Task: estimate the r2SCAN+rVV10 result for MoRuBe in #62.
Answer: net magnetization 0.0 μB per atom

Task: estimate the r²SCAN result for CaYZn$_{10}$ in #47.
Answer: net magnetization 0.0 μB per atom

Task: estimate the rev-vdW-DF2 result for GeAs$_{4}$Se$_{7}$ in #164.
Answer: net magnetization 0.0 μB per atom

Q: What does r2SCAN+rVV10 give for MgSiAsP in #9?
A: The net magnetization is 0.0 μB per atom.

Task: estimate the HSE result for AgCuHgGeTe$_{4}$ in #82.
Answer: net magnetization 0.0 μB per atom

Task: estimate the r²SCAN result for Na$_{2}$Sn$_{2}$Se$_{5}$ in #61.
Answer: net magnetization 0.0 μB per atom

Q: What does HSE give for Tm5Pt2Te2 in Cmce (remark: 4f moments left out)?
A: The net magnetization is 0.0 μB per atom.

Q: What does r²SCAN give for olivine-type Mn$_{2}$SiS$_{4}$?
A: The net magnetization is 0.0 μB per atom.

Task: estimate the r2SCAN+rVV10 result for KNbCl6 in F-43m.
Answer: net magnetization 0.0 μB per atom

Task: estimate the GGA-PBEsol result for ordered Hf$_{0.5}$Zr$_{0.5}$TiSb in #107.
Answer: net magnetization 0.0 μB per atom

Q: What does r2SCANh give for Nd$_{3}$GaO$_{6}$ in #36 (remark: 4f moments left out)?
A: The net magnetization is 0.0 μB per atom.

Task: estimate the r²SCAN result for Li2HgGeO4 in I-42m.
Answer: net magnetization 0.0 μB per atom

Task: estimate the r2SCAN+rVV10 result for Pr$_{6}$MoO$_{12}$ in #148 (remark: 4f moments left out).
Answer: net magnetization 0.0 μB per atom

Task: estimate the r²SCAN result for NaInS$_{2}$ in #166.
Answer: net magnetization 0.0 μB per atom

Task: estimate the r2SCAN+U result for BiCrO$_{4}$F in #12.
Answer: net magnetization 0.0 μB per atom

Task: estimate the HSEsol result for LiSbS in P4/nmm.
Answer: net magnetization 0.0 μB per atom